First-principles data

Li2Ba7Pb2P12O40 in P-1 was studied in r2SCAN+rVV10, where its theoretical smallest direct gap equals 5.288 eV. Within HLE16, HfO2 in Pca21 (-1.5% uniaxial strain along [001]) is found to have a mean electron mass of 1.60 electron masses. Within PET-OMat-S (machine-learned potential), Ru$_{2}$NiSn$_{3}$ in #65 (remark: without LO-TO splitting) is found to have a top optical phonon of 238 cm⁻¹. La$_{2}$NiCuSi$_{4}$ in #38 ((001) in-plane biaxial strain of -2.4%) was studied in PBEsol+DMFT, where its largest lasting moment of a d shell in the paramagnet equals 0.011 μB, its largest instantaneous moment of a d shell equals 0.979 μB and its mass enhancement of the quasiparticles equals 1.043. Within r2SCAN, Sc4Ag2HgAl in R-3m is found to have an elastic constant C33 of 162.6 GPa, an elastic constant C44 of 31.33 GPa, a Poisson's ratio (Hill average) of 0.328, a longitudinal speed of sound in a polycrystal of 4.555 km/s, a transverse speed of sound in a polycrystal of 2.306 km/s and an elastic Debye temperature of 282.2 K. Fe$_{2}$Mn$_{3}$Pt$_{2}$Ni in #25 was studied in r2SCAN, where its density equals 11.04 g/cm³, its mean distance to the nearest neighbour equals 2.535 Å, its lattice constant a equals 2.967 Å, its lattice constant b equals 5.944 Å, its lattice constant c equals 6.186 Å and its mean distance from the Mn site to its 13 nearest neighbours equals 2.759 Å. Within PBEsol, Hg2Mg5S4Se3 in R3m (+4.5% biaxial strain in the (11-20) plane, other dimensions held) (remark: doubtful: the gap is so narrow that the bands may be crossed or inverted) is found to have a theoretical smallest direct gap of 0.133 eV. Within TM, MnFeCoPt in #119 (remark: not the ground state) is found to have a density of states within about 0.2 eV of the Fermi level of 1.099 states/eV per atom, a mean Fermi velocity of 2.728 10⁵ m/s, a spin polarisation near the Fermi level of 20.34 % and a largest spin moment on one atom of 2.341 μB. Within rev-vdW-DF2, ordered AlSe$_{0.75}$S$_{0.25}$ in #156 is found to have a hole mass (harmonic mean over directions) of 0.445 m_e. GeSn$_{3}$S$_{7}$Se in #160 was studied in PBEsol, where its volume equals 22.6 Å³ per atom. Within PBEsol, CoCu$_{2}$ in #164 ((0001) in-plane biaxial strain of -1.5%) is found to have a net moment of 0.48 μB per atom. HfZrTi$_{2}$Cr$_{2}$Ru$_{2}$ in #115 was studied in PBEsol, where its net moment equals 0.35 μB per atom. Rb$_{2}$CoF$_{4}$ in #139 (ε_[110] = +2%, uniaxial) was studied in r2SCAN, where its density of states within about 0.2 eV of the Fermi level equals 0.635 states/eV per atom, its spin polarisation near the Fermi level equals -100 %, its largest spin moment on one atom equals 2.749 μB and its uniaxial stress, positive in tension equals 1.350 GPa. Within PBEsol, In$_{2}$AlN$_{3}$ in #8 is found to have a mean electron mass of 0.09 electron masses. Within r2SCAN, Ir$_{5}$Sn$_{2}$ in #123 is found to have a density of states within about 0.2 eV of the Fermi level of 0.966 states/eV per atom, a shear modulus (Hill average) of 69.00 GPa, a Young's modulus (Hill average) of 186.5 GPa, an elastic constant C11 of 290.8 GPa, an elastic constant C12 of 164.1 GPa and an elastic constant C13 of 187.9 GPa. C$_{8}$H$_{10}$N$_{2}$ in #14 (at 8 gigapascals) was studied in r2SCAN+D3(BJ), where its longest distance from C to its first shell of neighbours equals 1.152 Å and its change in volume equals -22.66 %. Bi$_{2}$O$_{2}$Te in #139 was studied in rVV10, where its theoretical band gap equals 0.00 eV. HgGaSbSe in #160 was studied in PBEsol, where its lowest optical phonon at the zone centre (negative if imaginary) equals 28.53 cm⁻¹. Within MACE-MPA-0 (machine-learned potential), Pt$_{4}$S$_{6}$SeTe in #156 (remark: doubtful: it includes the strain energy of another functional's geometry) is found to have an energy of formation of -0.31 eV per atom. Within HSE06+SOC, NpI$_{3}$ in #176 (remark: not the ground state) is found to have a largest spin moment on one atom of 3.645 μB and a largest orbital moment on one atom, in size of 5.530 μB. Within r2SCAN, Ag1 F1 O2 Se1 in P2₁/m (remark: doubtful) is found to have a hole mass (harmonic mean over directions) of 4.409 m_e. ZnTi$_{2}$O$_{4}$ in #63 was studied in GFN1-xTB (tight binding), where its volume equals 10.7 Å³ per atom. C6H10S2 in P21/c (-0.75% biaxial strain in the (001) plane) was studied in HISS, where its mean electron mass equals 0.78 electron masses. Within PET-OMat-S (machine-learned potential), AuRhS$_{2}$ in #13 is found to have a lowest optical phonon at the zone centre (negative if imaginary) of 55.61 cm⁻¹.